Simulation summary

According to r²SCAN, Ti3Ta3Ge4 in Amm2 has a Ge 4p PDOS per atom integrated over occupied states of 3.0 and an E_F-referenced center of mass of the occupied Ge 4p partial DOS of -3.89 eV.
According to r²SCAN, YbNi4Tl in F-43m has a Tl 6s PDOS per atom integrated over occupied states of 1.2, an E_F-referenced center of mass of the occupied Tl 6s partial DOS of -7.55 eV, a Tl 6p PDOS per atom integrated over occupied states of 2.2 and an E_F-referenced center of mass of the occupied Tl 6p partial DOS of -3.54 eV.
According to r²SCAN, As2RhZr6 in P-62m has an As 4p PDOS per atom integrated over occupied states of 3.8 and an E_F-referenced center of mass of the occupied As 4p partial DOS of -3.82 eV.
According to r2SCAN+U, BaSr7Cu2Co6O24 in Amm2 has an O 2p PDOS per atom integrated over occupied states of 5.0 and an E_F-referenced center of mass of the occupied O 2p partial DOS of -2.36 eV.
At the r²SCAN level, filled skutterudite As12LaRu4 in Im-3 shows a La 5d PDOS per atom integrated over occupied states of 2.0, a La 4f PDOS per atom integrated over occupied states of 0.3, an E_F-referenced center of mass of the occupied La 4f partial DOS of -1.40 eV, a Ru 4d PDOS per atom integrated over occupied states of 7.4, an E_F-referenced center of mass of the occupied Ru 4d partial DOS of -2.04 eV and an As 4s PDOS per atom integrated over occupied states of 1.6.
According to r²SCAN, SrCuAuP in P4/nmm has a Cu 3d PDOS per atom integrated over occupied states of 9.7, an E_F-referenced center of mass of the occupied Cu 3d partial DOS of -3.09 eV, an Au 5d PDOS per atom integrated over occupied states of 9.8, an E_F-referenced center of mass of the occupied Au 5d partial DOS of -4.31 eV, a P 3p PDOS per atom integrated over occupied states of 4.5 and an E_F-referenced center of mass of the occupied P 3p partial DOS of -2.94 eV.
At the r2SCAN+rVV10 level, C14H8Mn2N2O10 in P21/c shows a N 2p PDOS per atom integrated over occupied states of 3.3, a normalized first moment of the occupied N 2p projected density of states about the VBM of -5.45 eV, a H 1s PDOS per atom integrated over occupied states of 0.5, a normalized first moment of the occupied H 1s projected density of states about the VBM of -7.78 eV, a Mn 3d PDOS per atom integrated over occupied states of 5.2 and a normalized first moment of the occupied Mn 3d projected density of states about the VBM of -1.50 eV.
According to r²SCAN, HfNb3Ru4 in Pmmm has a Hf 5d PDOS per atom integrated over occupied states of 2.9, an E_F-referenced center of mass of the occupied Hf 5d partial DOS of -3.49 eV, a Nb 4d PDOS per atom integrated over occupied states of 4.0, an E_F-referenced center of mass of the occupied Nb 4d partial DOS of -3.36 eV, a Ru 4d PDOS per atom integrated over occupied states of 7.3 and an E_F-referenced center of mass of the occupied Ru 4d partial DOS of -3.38 eV.